r²SCAN+rVV10 shifted to the HSE06 gap predicts that CoOs(NH3)6(SCN)6 (P-1) has a calculated E_onset − E_g of 0.17 eV, an energy at which direct absorption first reaches 10 per micrometre of 2.87 eV, an absorption coefficient at 589 nm from direct transitions of 0.00 per μm and an ideal solar conversion efficiency of a 0.5 micron thick PV cell without phonon-assisted absorption of 6.7 %.
HSE06 gives NiMn3Cl8 (C222) a calculated minimum vertical gap between the valence and conduction bands of 3.85 eV.
r2SCAN gives Mg3Au2Sn (P4/mmm) an imaginary part of the interband dielectric function at 0.5 eV of 91, an imaginary part of the interband dielectric function at 0.75 eV of 38, an imaginary part of the interband dielectric function at 1 eV of 26, an imaginary part of the interband dielectric function at 1.25 eV of 35, an imaginary part of the interband dielectric function at 1.5 eV of 25 and an imaginary part of the interband dielectric function at 2 eV of 9.6.
r2SCAN predicts that Ba2CuZn3Ge4 (P-4m2) has an imaginary part of the interband dielectric function at 0.5 eV of 76, an imaginary part of the interband dielectric function at 0.75 eV of 43, an imaginary part of the interband dielectric function at 1 eV of 18, an imaginary part of the interband dielectric function at 1.25 eV of 12, an imaginary part of the interband dielectric function at 1.5 eV of 8.5 and an imaginary part of the interband dielectric function at 2 eV of 15.